Calculated properties

Compound & System & Functional & Remark & d$_{min}$(Al_ads-H_surf) [Å] & Largest Δr(Al–C) upon adsorption [Å] & Largest Δr(Al–O) upon adsorption [Å] \\
\hline
AlMe2(OiPr) adsorbed on Si0.5Ge0.5(100)-(2×1), with one H on each dimer atom & coverage 0.82 per nm², intact & r2SCAN+rVV10 & one random arrangement of the alloy; at best metastable, as a reacted form is lower in r2SCAN+rVV10 & 2.04 & 0.012 & 0.011 \\